Compound; System; Functional; Remark; Result
inward-diffusion transition state of S at the Si-terminated tetragonal WSi2(112) surface; 1.2 × 10¹⁴ S atoms/cm², between the preferred subsurface site in the top 2.15 Å and the preferred site 2.15–4.3 Å deep; rev-vdW-DF2; the saddle leads to a state with a displaced host atom; "S vibrational frequency (lower of two transverse modes, frozen lattice) 404 cm-1; vibrational wavenumber of S in the frozen host (upper of two modes normal to the path) 548 cm-1"
subsurface interstitial S under the Si-terminated PtSi(011) surface; axes b < a < c, 1.3 S atoms/nm², most stable site up to 2.37 Å deep; rev-vdW-DF2; "a host atom moved far off its site; metastable, as a structure with a displaced host atom lies lower"; "lowest of three vibrational eigenfrequencies with only the S atom free to move 299 cm-1; wavenumber ν̃ of the second highest of three localised sulfur vibrations in a static lattice 345 cm-1; highest of the three vibrational frequencies of S (host atoms fixed) 369 cm-1"
transition state for diffusion of S into the Si-terminated hexagonal MoSi2(10-11) surface; 1.4 S/nm², most stable surface site ↔ most stable subsurface site within the top 2.15 Å; rev-vdW-DF2; the saddle leads to a state with a displaced host atom; "S vibrational frequency (lower of two transverse modes, frozen lattice) 254 cm-1; vibrational wavenumber of S in the frozen host (upper of two modes normal to the path) 417 cm-1"